| Crystal | Symmetry | System | Method | Substitution energy [eV] |
|---|---|---|---|---|
| orthorhombic Cu₃AgSr₂Sb₄ | C222, #21 | Eu atom occupying a Sr lattice site, 1 of 6 replaced | GGA-PBEsol | -0.06 |